Calculated properties

Q: What does rVV10 give for tetragonal MnZnSe$_{2}$ (P$\bar{4}$m2)?
A: The maximum site-projected spin moment is 3.956 μ_B.

Q: What does PET-MAD-S 1.6 (machine-learned potential) give for B2 RhAl (Pm-3m) (remark: without LO-TO splitting)?
A: The highest phonon wavenumber at q = 0 (without LO–TO splitting) is 284 cm-1.

Task: estimate the HISS result for MnAu2Ga (Fm-3m) (-1.2% uniaxial strain along [110]).
Answer: average DOS within approximately ±0.2 eV of the Fermi level 0.246 states/eV per atom, spin polarization near the Fermi level -15.07 % and maximum site-projected spin moment 4.569 μ_B

Task: estimate the LDA+SOC result for TaFeNiAl (F-43m).
Answer: net magnetic moment μ 0.00 μ_B/atom

Task: estimate the HSE06 result for Al6As5Sb (C222) (at 1 GPa).
Answer: computed band-gap energy 1.83 eV

Task: estimate the rVV10 result for monoclinic YBr$_{3}$ (yttrium bromide) (C2/m).
Answer: computed band-gap energy 3.37 eV

Q: What does SevenNet-0 (machine-learned potential) give for delta-tungsten mononitride (+2% (10$\bar{1}$0) biaxial strain, out-of-plane dimension fixed) (remark: without LO-TO splitting)?
A: The highest phonon wavenumber at q = 0 (without LO–TO splitting) is 259 cm-1.

Task: estimate the PET-OMAD-S (machine-learned potential) result for orthorhombic Pb$_{4}$SnS$_{3}$Se$_{2}$ (Imm2) (remark: without LO-TO splitting).
Answer: highest phonon wavenumber at q = 0 (without LO–TO splitting) 205 cm-1

Q: What does PET-OMAD-S (machine-learned potential) give for orthorhombic Cs$_{2}$Au$_{2}$ZnHgTe$_{4}$ (C222)?
A: The K$_{0}$ is 16 GPa.

Q: What does r2SCAN give for tetragonal Sc$_{2}$InN$_{3}$ (I4/mmm) (+2.25% (001) biaxial strain, out-of-plane dimension fixed)?
A: The average nearest-neighbour interatomic distance is 2.251 Å, the minimum first-shell coordination distance d$_{min}$ of Sc is 2.218 Å and the distance from Sc to its farthest first-shell neighbor is 2.330 Å.

Q: What does PBEsol give for Sc2AgAl (Cmcm) (remark: without LO-TO splitting)?
A: The highest phonon wavenumber at q = 0 (without LO–TO splitting) is 315 cm-1.

Q: What does PBEsol give for monoclinic Mg$_{2}$TeS (Cm)?
A: The highest phonon frequency at q = 0 for the cell used in the calculation is 327.6 cm-1 and the E$_{mix}$ (ref. MgTe and MgS, both P63mc) is 47.58 meV per atom.